Computed values

hybrid DFT (HSE06) run on alpha-quartz SiO2, O vacancy neighboring a Si vacancy (V_O–V_Si), charge -1, spin 1/2, about C1 symmetry, nucleus: Si with 4 O at 1.59 to 1.65 Å, 1.59 Å from the atom with the most spin (remark: the isotropic part lacks core polarization) finished: weakest principal silicon-29 hyperfine coupling = 21.0 MHz, ²⁹Si hyperfine parameter A2 (principal values ordered by magnitude) = 24.9 MHz, ²⁹Si principal hyperfine coupling constant of largest magnitude = 27.2 MHz
r2SCAN + transition-state theory run on H interstitial in low-density amorphous InGaZnO4 (5.24 g/cm³) (remark: a learned potential made the glass; the activation energy is too high, to judge by measurements) finished: σEa of the defect diffusion coefficient over samples, charge +1, 100 to 400 °C = 0.23 eV